First-principles data

We ran r2SCAN+rVV10 on the reaction TiCl4 → TiCl3* + Cl* on disordered RuO2/Ru(0001) with 3.8 OH nm⁻², a stand-in for ruthenium's native oxide (A = 1.57 nm² per cell) (remark: a structure isn't fully relaxed; its electronic state is in doubt; one patch of a glass that a learned potential made; the reference surface relaxed to a lower form) and found that its Ti–Cl separation at the saddle point for the bond that breaks is 4.38 Å and its minimum possible magnitude of the transition state's imaginary frequency is 133 cm^-1.
We ran LC-ωPBE-D3(BJ)/SMD//B3LYP-D4 on the aqueous cleavage of the Si-O bond of SiH-O at a corner of the cage Si4O6, whose other corners bear H (a cluster model of hydrogen silsesquioxane) by F⁻ (3 further explicit waters, etchant at 1 mol/L, associative path) (remark: this method missed its lab check; the change with temperature is unreliable; rough, as its top isn't a saddle) and found that its log10 of the pseudo-first-order Eyring rate constant per bond in s⁻¹ at 80 °C and 1 mol/L etchant is 4.6.
We ran rev-vdW-DF2//r2SCAN+rVV10 on the reaction O-H* + HfCp(OMe)3 → O-Hf(OMe)3* + CpH (HfCp(OMe)3 = (cyclopentadienyl)trimethoxohafnium) on hydroxylated monoclinic ZrO2(-111) with 4.5 bridging OH nm⁻² (A = 1.33 nm² per cell) (remark: r2SCAN+rVV10 missed its lab check on barriers) and found that its ΔE‡ relative to the separated reactants is -2.24 eV.
When the reaction SiI* + H* → HI* + Si* on Si-terminated NbSi2(10-12) is calculated with r2SCAN+rVV10//rev-vdW-DF2 (remark: the same calculation in rev-vdW-DF2 missed its lab check; a pose with a barely broken bond is lower; the saddle is mainly another motion than the bond's breaking), the reaction barrier referenced to the separately adsorbed reactants is 2.23 eV.